First-principles data

HSE06-D3(BJ)//r2SCAN+rVV10 gives the reaction N2H4(g) + H* → N2H3* + H2(g) (exchange with a surface group; the molecule's H atom bonds to the surface group's H atom, and the rest of the molecule stays on the surface) at a surface Al atom on AlN(0001) under H coverage (0.75 ML H (per top-layer atom), cell area 1.00 nm²) (remark: not checked against measurements; other bonds change too) an activation barrier for the reverse reaction, starting from the adsorbed products of 0.59 eV.
rev-vdW-DF2 with HSE06 band edges predicts that Zn_Al in ordered Ga₀.₈₇₅Al₀.₁₂₅As (F4̄3m) (ordered alloy, chemical potentials referenced to the elemental phases) (remark: not checked against measurements) has a formation energy with the Fermi level at midgap of 0.62 eV and a favored charge state for the Fermi level at the gap center of -1 e.